{"formula": "MoW2(001) slab", "sg": "#69", "case": "20.0 Å thick film", "xc": "DFT (LDA)", "work function [eV]": 4.75}
{"formula": "ScSbTe3", "sg": "#10", "case": "ultrathin sheet, 3-layer-thick film", "xc": "PBE+D3(BJ)", "remark": "doubtful: the gap is so narrow that the bands may be inverted", "hole mass (harmonic mean over directions) [m_e]": 0.430}
{"formula": "Al6PAs4Sb", "sg": "#156", "case": "S atom occupying an As lattice site (site 3 of 4), 1/16 substitution", "xc": "DFT (LDA)", "remark": "doubtful: it includes the strain energy of another functional's geometry", "substitution energy [eV]": -0.14}
{"formula": "Ga2Tl2Se3Te", "sg": "#156", "case": "Mg atom occupying a Tl lattice site (next to 3 Te and 1 Tl), with 12.5% magnesium", "xc": "PBE+D3(BJ)", "remark": "doubtful", "net spin moment of the cell [μB]": 0.389, "largest spin moment on one atom [μB]": 0.047}
{"formula": "1T-hafnium disulfide", "case": "ultrathin sheet, 3-layer-thick film", "xc": "PBE+D3(BJ)", "mean distance to the nearest neighbour [Å]": 2.537, "height between the outermost atoms [Å]": 14.45, "mean spacing of the layers [Å]": 5.771}
{"formula": "Ag3CsS2(100) slab", "sg": "#12", "case": "14.6 Å thick film", "xc": "DFT (r2SCAN)", "remark": "doubtful: it includes the strain energy of another functional's geometry", "surface energy [J/m2]": 0.46}
{"formula": "fluorite-type cobalt disilicide", "sg": "#225", "case": "neutral missing Si atom, 24-site supercell", "xc": "DFT-PBEsol", "density of states within about 0.4 eV of the Fermi level [states/eV per atom]": 0.439}
{"formula": "diiron phosphide (Fe2P)", "sg": "#189", "case": "As atom occupying a P lattice site (site 2 of 2), 1/9 substitution", "xc": "DFT-PBE", "lattice constant a [Å]": 5.810, "lattice constant c [Å]": 3.473, "mean distance from the doped site to its 9 nearest neighbours [Å]": 2.381, "change in volume per atom [%]": 1.556}